DFT results

Al<sub>5</sub>LiAs<sub>4</sub>Se<sub>2</sub> in Pmc2<sub>1</sub>, Ge<sub>As</sub> by r2SCAN+rVV10, against HSE06's band edges => dopant acceptor level above the VBM 0.44 eV, depth of the deepest CTL from the closest band edge 0.44 eV